Computed values

ScVAs2 (space group R-3m) by GGA-PBEsol -> net spin moment 0.39 μB/atom
SiP2O7 (space group P63/m), initial space group P63/m by SCAN (remark: doubtful: it includes the strain energy of another functional's geometry) -> formation energy per atom -2.60 eV atom⁻¹
LuAl3O6 (space group R-3) by SevenNet-l3i5+D3(BJ) (machine-learned potential) -> polycrystalline shear modulus in the Voigt-Reuss-Hill approximation 96.77 GPa, VRH-averaged elastic modulus E 250.1 GPa, elastic tensor component C11 363.0 GPa, elastic tensor component C12 161.8 GPa, elastic tensor component C13 104.0 GPa, elastic tensor component C33 345.5 GPa
TaO2F (space group P4/mmm), uniaxial [001] strain of -2.4% by GGA-PBE -> ⟨ε⊥⟩ 0.096 %